Calculated properties

VWP2 (Imm2)
functional: GGA-PBEsol
theoretical band gap: 0.00 eV